DFT results

ordered Ta0.5Nb0.5S2 (P-6m2), C_i^0, pure-element reservoirs, 24-atom supercell; PET-OMat-S (machine-learned potential) (remark: doubtful: it includes the strain energy of another functional's geometry); energy of formation: 3.12 eV